With r²SCAN, we obtain for the (110) surface of NbTi2Mg (No. 123) (thickness t = 4.7 Å) a density of states N(E) averaged over approximately EF ± 0.2 eV of 1.370 states/eV per atom.